Computed values

| compound | space group | system | functional | remark | γ_surf [J m-2] |
|---|---|---|---|---|---|
| tetragonal CuPdHf(1 1 0) slab | I4mm | 9.5 Å thick film | HISS | doubtful: it includes the strain energy of another functional's geometry | 1.8 |
| tetragonal InPt2Sc(1 1 0) slab | P4/mmm | 7.3 Å thick film | r²SCAN | - | 1.0 |